Calculated properties

Task: estimate the optB88-vdW result for BaMgAsH (P3m1).
Answer: mh* (harmonic average over directions) 0.536 mₑ

Q: What does MS1 give for GeIBr2 (C2/m)?
A: The mh* (harmonic average over directions) is 2.226 mₑ.

Task: estimate the WC result for RbSrH2F (P4/mmm).
Answer: mh* (harmonic average over directions) 0.727 mₑ, Hill shear modulus 16.85 GPa, modulus of elasticity (Hill average) 42.10 GPa, elastic stiffness constant C11 52.15 GPa and elastic stiffness constant C12 4.39 GPa

Task: estimate the LDA+U result for LuHBr2 (P6_3/mmc).
Answer: mh* (harmonic average over directions) 0.937 mₑ

Task: estimate the TM result for TlAlPAs (Cc).
Answer: mh* (harmonic average over directions) 0.144 mₑ

Q: What does mTASK give for ordered Sr0.5Ca0.5MoO4 (I-4) (remark: doubtful)?
A: The mh* (harmonic average over directions) is 2.509 mₑ.

Task: estimate the AM05 result for SrCaNI (P-3m1) (remark: doubtful).
Answer: mh* (harmonic average over directions) 4.015 mₑ

Task: estimate the mBJ result for AgZnAsO4 (I-4) (remark: doubtful).
Answer: mh* (harmonic average over directions) 3.229 mₑ

Q: What does r2SCAN give for ordered Cs1.5Rb1.5Au2I (C2/m) (remark: doubtful)?
A: The mh* (harmonic average over directions) is 1.728 mₑ.

Task: estimate the r2SCAN+D3(BJ)-ATM result for Sr3La2O6 (I4/mmm) (remark: doubtful).
Answer: mh* (harmonic average over directions) 1.476 mₑ

Q: What does r2SCAN+SOC give for BAl3P3As (Pm)?
A: The mh* (harmonic average over directions) is 0.368 mₑ.

Task: estimate the r2SCAN result for Y2Ga2AlN5 (R3m).
Answer: mh* (harmonic average over directions) 1.962 mₑ

Q: What does HSE06 give for AgCuGa2TeS3 (Cm) (remark: doubtful)?
A: The mh* (harmonic average over directions) is 0.423 mₑ.

Task: estimate the r2SCAN result for BaGa2Se2Te2 (Cccm) (remark: doubtful: two programs disagree under PBEsol).
Answer: mh* (harmonic average over directions) 0.660 mₑ

Task: estimate the r2SCAN result for Co3IrSb4Te4 (R3) (remark: doubtful).
Answer: mh* (harmonic average over directions) 0.306 mₑ

Q: What does r2SCAN give for CdSnSSe (R-3m)?
A: The mh* (harmonic average over directions) is 0.425 mₑ.

Q: What does WC give for Rb2LiAlH6 (P-3m1)?
A: The mh* (harmonic average over directions) is 0.965 mₑ.

Task: estimate the PBEsol result for Mg4MoTeO10 (Amm2).
Answer: mh* (harmonic average over directions) 2.002 mₑ and highest zone-center phonon frequency of the computed cell 828.8 cm⁻¹

Task: estimate the PBEsol+U+D3(BJ)-ATM result for BeMgZn2Te4 (P-42m).
Answer: mh* (harmonic average over directions) 0.348 mₑ, Hill shear modulus 21.43 GPa, modulus of elasticity (Hill average) 56.52 GPa, highest zone-center phonon frequency of the computed cell 439.9 cm⁻¹, ΔH_mix relative to BeZn3Te4 (P-43m) and BeMg3Te4 (P-43m) 13.33 meV/atom and isotropic Poisson ratio (VRH) 0.319

Task: estimate the rVV10 result for Sn3S5Te (P31m) (remark: doubtful).
Answer: mh* (harmonic average over directions) 0.775 mₑ

Task: estimate the LDA result for Ca2Ag2SeTeF2 (P4mm) (remark: doubtful).
Answer: mh* (harmonic average over directions) 0.705 mₑ

Task: estimate the TM result for MgAl2ZrO6 (P-3m1) (remark: doubtful).
Answer: mh* (harmonic average over directions) 1.951 mₑ

Q: What does r2SCAN+D3(BJ) give for ordered K0.5Na1.5CuAs (Pm) (remark: doubtful)?
A: The mh* (harmonic average over directions) is 0.544 mₑ.

Q: What does PBEsol give for CaLu2O4 (Fd-3m) (remark: doubtful)?
A: The mh* (harmonic average over directions) is 1.668 mₑ.

Task: estimate the r2SCAN result for Rb2LuSbTe4 (P2/m) (remark: doubtful).
Answer: mh* (harmonic average over directions) 0.401 mₑ

Task: estimate the rMS-RPBEl result for TaAsO5 (P4/nmm) (remark: doubtful).
Answer: mh* (harmonic average over directions) 2.598 mₑ

Task: estimate the r2SCAN result for ordered In0.5Al0.5Se (Cc).
Answer: mh* (harmonic average over directions) 0.539 mₑ

Q: What does r2SCAN+SOC give for Rb2Pb2S3 (C2/m) (remark: doubtful)?
A: The mh* (harmonic average over directions) is 1.756 mₑ.

Task: estimate the v2-sregTM result for BeHgGeS4 (I-4) (remark: doubtful).
Answer: mh* (harmonic average over directions) 0.462 mₑ

Q: What does r2SCAN-L give for Pb6CdTe7 (I4/mmm)?
A: The mh* (harmonic average over directions) is 0.269 mₑ.

Task: estimate the PBEsol result for Be3Zn3SeTe5 (P3m1).
Answer: mh* (harmonic average over directions) 0.323 mₑ, Hill shear modulus 30.93 GPa, modulus of elasticity (Hill average) 78.51 GPa, elastic stiffness constant C11 99.11 GPa and elastic stiffness constant C12 37.06 GPa

Q: What does r2SCAN give for InTiF5 (Imm2)?
A: The mh* (harmonic average over directions) is 0.920 mₑ.